First-principles data

1. MnFe2Co2 (Immm): MEAM (force field) isotropic shear modulus μ (Hill approximation) 53.33 GPa, modulus of elasticity (Hill average) 145.9 GPa, isotropic Poisson ratio (VRH) 0.368, longitudinal wave speed cL in a polycrystal 5.590 km s⁻¹, speed of sound (shear waves, polycrystal) 2.556 km s⁻¹, θD^el 379.2 K
2. monoclinic Al3Ga2As2P3 (#8): PET-OMAD-S (machine-learned potential) isotropic shear modulus μ (Hill approximation) 40.52 GPa, modulus of elasticity (Hill average) 103.0 GPa, maximum zone-centre vibrational frequency of the computational cell 430.6 1/cm
3. monoclinic Si4C2SnGe (#6): GFN1-xTB (tight binding) isotropic shear modulus μ (Hill approximation) 51.53 GPa, modulus of elasticity (Hill average) 132.1 GPa, maximum zone-centre vibrational frequency of the computational cell 737.0 1/cm
4. monoclinic SnCdPbTeSe2 (#8): PET-OMat-S (machine-learned potential) isotropic shear modulus μ (Hill approximation) 7.51 GPa, modulus of elasticity (Hill average) 19.72 GPa, maximum zone-centre vibrational frequency of the computational cell 148.3 1/cm, mixing energy relative to PbCdSnTe3 and PbCdSnSe3 in the Cm structure 4.588 meV/atom, isotropic Poisson ratio (VRH) 0.312, longitudinal wave speed cL in a polycrystal 2.026 km s⁻¹
5. monoclinic Ga3AlCd2Se8 (#5): PET-OMat-S+D3(BJ) (machine-learned potential) isotropic shear modulus μ (Hill approximation) 20.39 GPa, modulus of elasticity (Hill average) 51.87 GPa, maximum zone-centre vibrational frequency of the computational cell 368.6 1/cm, mixing energy relative to CdGa2Se4 and CdAl2Se4 in the I-4 structure 0.026 meV/atom, isotropic Poisson ratio (VRH) 0.272, longitudinal wave speed cL in a polycrystal 3.579 km s⁻¹
6. WGeSi (Cmmm): PET-OMAD-S (machine-learned potential) isotropic shear modulus μ (Hill approximation) 153.3 GPa, modulus of elasticity (Hill average) 366.9 GPa, isotropic Poisson ratio (VRH) 0.196, longitudinal wave speed cL in a polycrystal 6.037 km s⁻¹, speed of sound (shear waves, polycrystal) 3.711 km s⁻¹, θD^el 504.1 K
7. trigonal ZnCdCaSb2 (#156): PET-MAD-S 1.6 (machine-learned potential) isotropic shear modulus μ (Hill approximation) 21.07 GPa, modulus of elasticity (Hill average) 54.57 GPa, elastic stiffness constant C11 84.76 GPa, elastic stiffness constant C12 28.70 GPa, elastic stiffness constant C13 26.40 GPa, elastic stiffness constant C33 69.08 GPa
8. TiNbW2Al12 (I4/mmm): PET-OMat-S (machine-learned potential) isotropic shear modulus μ (Hill approximation) 79.41 GPa, modulus of elasticity (Hill average) 197.6 GPa, maximum zone-centre vibrational frequency of the computational cell 410.4 1/cm, mixing energy relative to TiWAl6 and NbWAl6 in the P4/mmm structure -1.175 meV/atom
9. rhombohedral TiNiZn3SiO8 (#160): rigid-ion Morse (force field) isotropic shear modulus μ (Hill approximation) 85.31 GPa, modulus of elasticity (Hill average) 220.4 GPa, maximum zone-centre vibrational frequency of the computational cell 880.8 1/cm, mixing energy relative to Ni4TiSiO8 and Zn4TiSiO8 in the F-43m structure 0.028 meV/atom, isotropic Poisson ratio (VRH) 0.292, longitudinal wave speed cL in a polycrystal 7.299 km s⁻¹
10. monoclinic Hg2Cd2MgS2Te3 (#8): SevenNet-0 (machine-learned potential) isotropic shear modulus μ (Hill approximation) 10.94 GPa, modulus of elasticity (Hill average) 29.80 GPa, maximum zone-centre vibrational frequency of the computational cell 285.0 1/cm, mixing energy relative to Cd3Hg2S2Te3 and Mg3Hg2S2Te3 in the Cm structure -20.13 meV/atom
11. cubic LuLa3N4 (#221): DFT (LDA) (remark: doubtful) isotropic shear modulus μ (Hill approximation) 78.04 GPa, modulus of elasticity (Hill average) 199.6 GPa, isotropic Poisson ratio (VRH) 0.279, longitudinal wave speed cL in a polycrystal 5.606 km s⁻¹, speed of sound (shear waves, polycrystal) 3.104 km s⁻¹, θD^el 403.6 K
12. trigonal Si3GeSn2 (#156): MACE-MPA-0 (machine-learned potential) isotropic shear modulus μ (Hill approximation) 26.40 GPa, modulus of elasticity (Hill average) 70.03 GPa, elastic stiffness constant C11 101.3 GPa, elastic stiffness constant C12 47.37 GPa, elastic stiffness constant C13 46.64 GPa, elastic stiffness constant C33 124.4 GPa